Computed values

We ran DFT-r2SCAN on Sn2CuPdLa [P21/m, no. 11] and found that its ω_p is 4.85 eV, its root-mean-square Fermi velocity is 6.67 ×10⁵ m/s, its λ × ρ_0 is 14.8 ×10⁻¹⁶ Ω m², its lowest plasma frequency ω_p is 3.86 eV, its ω_p,max is 5.32 eV and its best-axis ρλ is 12.3 ×10⁻¹⁶ Ω m².